Calculated properties

Within LDA, Rb₂OsBr₆ [#225] is found to have a density of states within about 0.2 eV of the Fermi level of 0.583 states/eV per atom, a spin polarisation near the Fermi level of -64.54 % and a largest spin moment on one atom of 1.342 μB.